ZrTaAlC (space group Imm2, No. 44) / HSE12s (remark: doubtful: it includes the strain energy of another functional's geometry) / energy of mixing from Ta2AlC and Zr2AlC in the P63/mmc structure -9.350 meV/atom